| compound | symmetry | case | observed | theory | remark | result |
|---|---|---|---|---|---|---|
| ordered WSe1.5Te0.5 | P-6m2 | - | - | PET-OMAD-S+D3(BJ) (machine-learned potential) | - | lowest ω_opt(Γ) (< 0 if imaginary) 20.09 cm^-1 |
| W2Ru3Al3 | P-6m2 | - | - | r2SCAN meta-GGA | - | average volume per atom 14 Å³/atom |
| BaZnGa2Al | I-4m2 | uniaxially strained by -2% along [001] | - | DFT (PBEsol) | - | DOS near EF (about ±0.2 eV) 0.350 states/eV per atom; total energy per atom referenced to zero strain 2.017 meV/atom; uniaxial stress σ (positive in tension) -1.392 GPa |
| Hf5Mg | P4/mmm | - | - | MS2 | - | E_f 0.1 eV per atom |
| Hf2Zr3NbN6 | P-6m2 | - | - | DFT (PBEsol) | - | bulk modulus K 280 GPa |
| KZn4P3 | R-3m | - | - | DFT (PBEsol) | - | E_f -0.3 eV per atom |
| Ga2C | P6_3/mmc | - | - | HISS | doubtful | calculated energy gap 0.5 eV |
| WIr | P4/nmm | - | - | MS1 | - | calculated energy gap 0.0 eV |
| Ba2CaSe3 | P-3m1 | - | - | r²SCAN0 | - | calculated energy gap 3.7 eV |
| Sr3Ca3GeO8 | C2/m | - | - | r2SCAN meta-GGA | - | avg. distance from Ca to its 6 NNs 2.441 angstrom; avg. distance from Sr to its 6 NNs 2.479 angstrom |
| cubic BaF2 | Fm-3m | started as C2/m | bulk modulus 57.8 GPa (frankdicksonite, single crystal, 298 K, adiabatic) | PET-OMAD-S (machine-learned potential) | - | bulk modulus K 64 GPa |
| TaSn3S4Se4 | P3m1 | - | - | rVV10 | - | lowest ω_opt(Γ) (< 0 if imaginary) 50.12 cm^-1 |